Simulation summary

At the r2SCAN+SOC level, electrons in hexagonal elpasolite Cs2NaAlF6 (R-3m) shows a thermopower S with 1e+18 carriers/cm³ at 300 K of -397 μV/K, a thermopower S with 1e+19 carriers/cm³ at 300 K of -207 μV/K and a thermopower S with 1e+20 carriers/cm³ at 300 K of -65 μV/K.